Calculated properties

[rev-vdW-DF2] elementary step AlCl3F* + * → AlCl2F* + Cl* on Al3Ta(110) with Al termination: Al-Cl distance in the transition state (breaking bond) = 2.97 Å, magnitude of the transition state's imaginary frequency (rigid slab) = 32 cm-1, net Bader charge on the adsorbate in the transition state = -1.85 e, zero-point correction to the forward barrier = 0.00 eV
[rev-vdW-DF2] the reaction Al(C2H5)2Cl* → Al(C2H5)2* + Cl* on Al-terminated γ-TiAl(110) (remark: a reactant or product has no intact minimum): Al-Cl distance in the transition state (breaking bond) = 3.17 Å, magnitude of the transition state's imaginary frequency (rigid slab) = 50 cm-1, net Bader charge on the adsorbate in the transition state = -1.34 e, zero-point correction to the forward barrier = -0.01 eV